Simulation summary

[r²SCAN+rVV10] Cl6 Te4 Zr1 (No. 2): number of electrons in occupied 4d states per Zr atom = 2.4, number of electrons in occupied 5s states per Te atom = 1.9, barycentre of the filled part of the Te 5s band referenced to the valence band edge E_v = -10.56 eV, number of electrons in occupied 5p states per Te atom = 3.7, barycentre of the filled part of the Te 5p band referenced to the valence band edge E_v = -2.33 eV, number of electrons in occupied 3p states per Cl atom = 5.5
[r²SCAN+rVV10] C8H12ClNO6 (No. 2): number of electrons in occupied 2p states per N atom = 3.9, barycentre of the filled part of the N 2p band referenced to the valence band edge E_v = -8.38 eV, number of electrons in occupied 3p states per Cl atom = 1.4, barycentre of the filled part of the Cl 3p band referenced to the valence band edge E_v = -8.97 eV
[r2SCAN meta-GGA] O24 Pb8 Ti3 Zr5 (No. 6): number of electrons in occupied 3d states per Ti atom = 2.0, barycentre of the filled part of the Ti 3d band referenced to the valence band edge E_v = -3.27 eV, number of electrons in occupied 2p states per O atom = 4.9, barycentre of the filled part of the O 2p band referenced to the valence band edge E_v = -2.41 eV
[r2SCAN meta-GGA] Ga2 Ru1 Sc2 (No. 12): number of electrons in occupied 3d states per Sc atom = 1.8, centroid of the occupied Sc 3d PDOS (E_F = 0) = -1.80 eV, number of electrons in occupied 4d states per Ru atom = 7.5, centroid of the occupied Ru 4d PDOS (E_F = 0) = -2.20 eV, number of electrons in occupied 4s states per Ga atom = 1.2, centroid of the occupied Ga 4s PDOS (E_F = 0) = -6.60 eV